DFT results

| Compound | System | Functional | Remark | ¹⁷O quadrupolar coupling constant C_Q [MHz] |
|---|---|---|---|---|
| amorphous InGaZnO4 | O atom (bonded to 2 Ga and 2 Zn; to 2 Ga and 1 Zn without the defect; 3.66 Å from the defect) at an O vacancy (charge +2; the missing O was bonded to 1 Ga and 2 Zn; nearest metals Zn at 1.9 Å, Ga at 2.1 Å, Zn at 2.6 Å, Zn at 2.8 Å and Zn at 3.3 Å) | LAK on r²SCAN geometries | such values missed their lab check; a learned potential made the glass | 2.43 |